First-principles data

According to revTPSS, Zn₂In₂S₅ (R3m, No. 160) has a theoretical band-gap energy of 0.15 eV. In the lab, Zn2In2S5 (R3m) shows a band gap of 2.5 eV (IIIa, 300 K, direct, E perpendicular to c, reflection).
According to r2SCAN+U, Eu3Fe5O12 (Ia-3d) has a C33 of 257 GPa, a C44 of 69.7 GPa and a C66 of 69.7 GPa. In experiments on it, the C44 is 76.2 GPa (garnet).